## MgZrPdAg (space group F-43m), on the lattice of MgZrPdZn
PET-OMat-S (machine-learned potential) results
shear modulus (Hill average): 28.90 GPa
Young's modulus (Hill average): 80.53 GPa
elastic constant C11: 148.0 GPa
elastic constant C12: 114.4 GPa
elastic constant C44: 41.55 GPa
Poisson's ratio (Hill average): 0.393

## Zn3MgSeTe3 (space group Amm2)
PET-OMat-S (machine-learned potential) results
formation energy: -0.59 eV per atom

## Ni2Fe5Mn (space group P4/mmm)
DFT-r2SCAN results
volume: 11.8 Å³ per atom

## HgCu3S3Te (space group P3m1)
DFT-PBEsol results
lowest optical phonon at the zone centre (negative if imaginary): 27.82 cm⁻¹

## Cd3MgZn2Se5Te (space group Cm)
DFT-PBEsol results
hole mass (harmonic mean over directions): 0.216 m_e

## Ga2B3NP4 (space group R3m)
DFT-PBEsol results
volume: 13.5 Å³ per atom

## Pb5STe2Se2 (space group Imm2), +1.5% strain applied along the [010] axis
DFT-HSE06 results
lattice constant a: 4.418 Å
lattice constant b: 6.393 Å
lattice constant c: 22.14 Å
density: 7.867 g/cm³
mean distance to the nearest neighbour: 3.078 Å
shortest distance from Pb to its first shell of neighbours: 2.985 Å

## GdCuIn (space group P-62m)
DFT-r2SCAN results
remark: doubtful: it includes the strain energy of another functional's geometry
formation energy: -0.44 eV per atom

## CrSCl (space group Pmmn)
rev-vdW-DF2 results
largest spin moment on one atom: 2.884 μB
magnetocrystalline anisotropy (positive for an easy axis): -0.008 meV/atom
magnetocrystalline anisotropy per volume (positive for an easy axis): -0.067 MJ/m³
orbital moment of the most magnetic element: -0.021 μB

## ScY3O6 (space group R-3), +3% strain applied along the [0001] axis
DFT-HSE06 results
computed band gap: 6.05 eV

## Al4CuIr2 (space group R-3m)
DFT (LDA) results
remark: doubtful: it includes the strain energy of another functional's geometry
formation energy: -0.68 eV per atom

## Ag3Ni6Ru (space group P3m1)
MACE-MPA-0 (machine-learned potential) results
shear modulus (Hill average): 53.79 GPa
Young's modulus (Hill average): 144.2 GPa
elastic constant C11: 260.5 GPa
elastic constant C12: 132.7 GPa
elastic constant C13: 84.73 GPa
elastic constant C33: 238.0 GPa

## B6NP5 (space group Pmm2), +1.5% biaxial strain parallel to (001)
GFN1-xTB (tight binding) results
mean electron effective mass: 0.97 electron masses

## MnBa2P2O8 (space group C2/m), -0.8% biaxial strain parallel to (001)
DFT-HSE06 results
net magnetic moment: 0.38 μB per atom

## Ru5MoSi4 (space group P4/mmm)
DFT-r2SCAN results
formation energy: -0.55 eV per atom

## C7H11NO5 (space group P-1), +2% strain applied along the [010] axis
HSE06+D3(BJ) results
computed band gap: 3.89 eV